Computed values

Crystal & Symmetry & Case & Functional & Remark & Result \\
\hline
SrMg2InSn & I4mm & La substituting for Sr, 1 in 9 & r²SCAN+SOC & doubtful: it includes the strain energy of another functional's geometry & ΔE_sub -0.1 eV \\
K4Pt2Te3Se & Cm & - & MS-PBEl & - & volume per atom 33 Å³ per atom \\
Y₉Al₃S₂O & P-3m1 & - & AM05 & doubtful: it includes the strain energy of another functional's geometry & formation energy per atom -1.0 eV/atom \\
GdCo2B2 & - & (101) film, about 10 Å thick, with Ir for the outermost Co & HSE06 & - & calculated bandgap energy 0.0 eV \\
Ca₂LaIr & Pnma & (100)-oriented surface, 7.5 Å thick film & HSEsol & - & calculated bandgap energy 0.0 eV \\
Mn2PtNi9 & P-3m1 & - & SevenNet-0 (machine-learned potential) & - & formation energy per atom -0.1 eV/atom \\
CaAg₄P₂ & P4₂/mnm & neutral silver-on-calcium antisite, supercell of 28 atoms & r²SCAN & - & average outward displacement of the defect's nearest neighbors -0.007 angstrom; largest host-atom relaxation distance 0.197 angstrom \\
MoPt₅ & Cmmm & (100)-oriented surface, 7.8 Å thick film & r²SCAN & - & vacuum work function 5.3 eV \\
W3MoS3Se5 & Pm & Fe substituting for Mo, 1 in 4 & HSE06 & - & calculated largest eigenvalue gap in the neighborhood of the Fermi level 0.617 eV; calculated energy of the lowest unoccupied state relative to the highest occupied state 0.617 eV; total magnetic moment per cell 2 μ_B; maximum local spin moment 2.380 μ_B \\
CaNi4Al8 & C2/m & neutral Ca-on-Ni antisite, 26-atom cell & optB88-vdW & - & electronic density of states near the Fermi level (within about 0.4 eV) 0.340 states/eV per atom \\
MgHgTe₂ & I-42d & (110)-oriented surface, 11.4 Å thick film & GGA-PBEsol & - & electron affinity χ 4.0 eV \\
WRh₃ & Pmmn & (001)-oriented surface, 9.5 Å thick film & r²SCAN & - & surface energy γ 2.6 J/m^2 \\
A15 Nb3Ge & Pm-3n & Y substituting for Nb, 1 in 24 & r²SCAN & doubtful: the average over energy may be far from the value at the Fermi level itself, and can even change the other way & electronic density of states near the Fermi level (within about 0.4 eV) 0.983 states/eV per atom \\
AgSnSiP3 & P1 & - & PET-OMAD-S (machine-learned potential) & - & volume per atom 22 Å³ per atom \\
Ag10Cu3Au & Pm & - & PET-OMat-S (machine-learned potential) & - & volume per atom 17 Å³ per atom \\
TiTaNbRh & F-43m & (110)-oriented surface, 8.9 Å thick film & HSEsol & doubtful: it includes the strain energy of another functional's geometry & surface energy γ 2.6 J/m^2 \\